Simulation summary

WC gives a two-dimensional crystal of ordered AlTe0.5Se0.5 (remark: doubtful) an ionization energy of 5.21 eV.
PBE+D3(BJ) predicts that the (11-20) surface plane of Ga2GeTe in R3m, No. 160 (8.3 Å film) has an ionization energy of 4.62 eV.
r2SCAN predicts that the (11-20) surface plane of Cd2HgZn2S5 in R3m, No. 160 (6.0 Å film) has an ionization energy of 6.24 eV.
LDA predicts that a two-dimensional crystal of HfTiAs2Br2 in Pm, No. 6 (1 layer) (remark: doubtful) has an ionization energy of 4.90 eV.
LAK gives the (110) surface of BeTe in F-43m (7.9 Å film) an ionization energy of 5.47 eV.
HSE06@PBE gives the (0 1 0) surface plane of TlTaS3 in Pnma, No. 62 (5.2 Å film) an ionization energy of 6.76 eV.
PBEsol predicts that the (0 1 0) surface plane of ferroelectric NaNO2 (8.1 Å film) has an ionization energy of 6.14 eV.
HSE03 gives a two-dimensional crystal of TlH an ionization energy of 4.14 eV.
optB88-vdW gives a two-dimensional crystal of InAlSeTe in P3m1, No. 156 (2 layers) (remark: doubtful) an ionization energy of 4.90 eV.
HSE03 predicts that the (1 1 0) surface plane of chalcopyrite CuAlSe2 (3.9 Å film) has an ionization energy of 6.39 eV.
PBE+D3(BJ) gives a two-dimensional crystal of ε-InSe (1 layer) an ionization energy of 6.00 eV.
PBEsol gives the (11-20) surface plane of ordered Ga0.5Al0.5N in P3m1, No. 156 (7.9 Å film) an ionization energy of 5.75 eV.
rev-vdW-DF2 predicts that the (001) surface of Na3AsS4 in P-421c (14.4 Å film) has an ionization energy of 6.06 eV.
r²SCAN+rVV10 gives the (0 1 0) surface plane of ordered Sn0.5Ge0.5O2 in Cmmm, No. 65 (10.0 Å film) an ionization energy of 7.53 eV.
r2SCAN predicts that the (11-20) surface plane of In5N2P3 in R3m, No. 160 (5.8 Å film) has an ionization energy of 5.17 eV.
revPBE predicts that the (11-20) surface of Sn2Si3C4Ge in P3m1 (6.9 Å film) has an ionization energy of 4.19 eV.
r²SCAN+rVV10 gives a two-dimensional crystal of Bi2Sb4Se9 an ionization energy of 5.65 eV.
PBE+D3(BJ) predicts that a two-dimensional crystal of ordered MoSe1.25S0.75 in Cm, No. 8 (2 layers) (remark: doubtful) has an ionization energy of 5.00 eV.
PBEsol gives the (0 1 0) surface plane of Ga3As2Sb in Cc, No. 9 (7.1 Å film) an ionization energy of 4.82 eV.
r2SCAN gives the (1 1 0) surface plane of AlN in F-43m, No. 216 (13.8 Å film) an ionization energy of 5.79 eV. When AlN (P63mc) is measured, the ionisation energy is 9.5 eV (air-exposed epitaxial film, unchanged after sputter and anneal, synchrotron ARUPS).
TPSS predicts that a Br_Cl center in a sheet of CdCl2 (1 in 24) has an ionization energy of 7.98 eV.
r2SCAN gives the (0001) surface plane of α-quartz SiO2 (5.5 Å film) an ionization energy of 8.68 eV. In the lab, SiO2 (amorphous) shows an ionisation energy of 9.4 eV.
LDA predicts that the (11-20) surface plane of ordered Mg0.5Hg0.5S in R3m, No. 160 (8.1 Å film) has an ionization energy of 6.25 eV.
PBE0@PBE gives the (11-20) surface plane of Al2GaAs3 in P3m1, No. 156 (8.0 Å film) an ionization energy of 6.00 eV.
PBEsol gives the (1 0 0) surface plane of GeSi5 in Imm2, No. 44 (3.9 Å film, hydrogen-capped) an ionization energy of 5.04 eV.
optB88-vdW predicts that the (0 0 1) surface plane of TiGeO4 in P21/c, No. 14 (7.4 Å film) has an ionization energy of 6.81 eV.
PBE gives the (11-20) surface plane of ZnInAlS4 in R3m, No. 160 (7.9 Å film) an ionization energy of 5.83 eV.
PBEsol+D3 predicts that the (1 0 0) surface plane of GaAlS3 in C2/m, No. 12 (7.6 Å film) has an ionization energy of 6.14 eV.
PBE gives an In_Ga center in a sheet of GaS (1 in 18) an ionization energy of 6.24 eV.
PBE predicts that a two-dimensional crystal of PtSSe in P21/m, No. 11 (2 layers) has an ionization energy of 5.00 eV.
PBE gives the (1 1 0) surface plane of Pb4TeSSe2 in P4mm, No. 99 (15.4 Å film) an ionization energy of 4.34 eV.
HSE06@PBE gives the (0 1 0) surface plane of GaAl2P3 in Imm2, No. 44 (11.6 Å film) an ionization energy of 6.02 eV.